formula	symmetry	method	C13 [GPa]	C33 [GPa]	C44 [GPa]	Poisson's ratio (Voigt–Reuss–Hill average)	longitudinal wave velocity of the polycrystalline aggregate [km/s]	polycrystalline transverse sound velocity [km/s]
tetragonal AuZr₃	P4/mmm	DFT-PBEsol	107.0	146.8	73.96	0.328	4.412	2.233